crystal; case; functional; remark; result
free-standing Hf0.5Zr0.5O2 slab (parent phase: tetragonal P42/nmc, orientation: (001), cation layers: 6); indices based on a 3.6 × 3.6 × 5.2 Å unit cell, layered Hf/Zr ordering, 1 adsorbed HF per face, 26 Å² surface cell; r²SCAN+rVV10; "not checked against measurements; the film left that phase as it relaxed, and what it became depends on the search; sensitive to the arrangement of H"; "cation layer 1–2 spacing (numbering from the higher-E_vac side) 2.665 angstrom; cation layer 2–3 spacing (numbering from the higher-E_vac side) 2.675 angstrom; cation layer 3–4 spacing (numbering from the higher-E_vac side) 2.662 angstrom; cation layer 4–5 spacing (numbering from the higher-E_vac side) 2.675 angstrom; cation layer 5–6 spacing (numbering from the higher-E_vac side) 2.654 angstrom"
freestanding (210)-oriented antipolar Pbca ZrO2 thin film with a thickness of 8 cation layers; indexing cell 10.1 Å × 5.3 Å × 5.1 Å, H2O uptake of 3 per 74 Å² per side; r²SCAN+rVV10; not checked against measurements; "interlayer spacing between cation layers 1 and 2 (numbered from the surface, averaged over both faces) 1.530 angstrom; interlayer spacing between cation layers 2 and 3 (numbered from the surface, averaged over both faces) 2.090 angstrom; interlayer spacing between cation layers 3 and 4 (numbered from the surface, averaged over both faces) 1.562 angstrom; interlayer spacing between cation layers 4 and 5 (numbered from the surface, averaged over both faces) 2.077 angstrom"